formula  system  theory  remark  ΔE_seg for the most stable segregation site, bulk W substitutional reference (negative = attractive) [eV]
Si at the Σ13 (431)[-111] symmetric tilt grain boundary in bcc W  one solute atom per 1.02 nm²  PBEsol  the same calculation in r2SCAN missed its lab check  -1.08